{"compound": "Ni₂AgSn", "space_group": "#38", "method": "vdW-DF-cx", "density of states within about 0.2 eV of the Fermi level [states/eV per atom]": 0.681}
{"compound": "TiMnTe₈", "space_group": "#89", "method": "DFT (LDA)", "density of states within about 0.2 eV of the Fermi level [states/eV per atom]": 0.550, "largest spin moment on one atom [μB]": 3.430}
{"compound": "Sn₂Si₂CGe₃", "space_group": "#35", "system": "+4.5% shear strain between [001] and [010]", "method": "DFT-r2SCAN", "density of states within about 0.2 eV of the Fermi level [states/eV per atom]": 0.127, "energy relative to the unstrained cell [meV/atom]": 7.702, "shear stress [GPa]": 2.567}
{"compound": "Ir3Pt2Al5", "space_group": "P4/mmm", "system": "-2% biaxial strain in the (001) plane", "method": "SCAN", "density of states within about 0.2 eV of the Fermi level [states/eV per atom]": 0.252}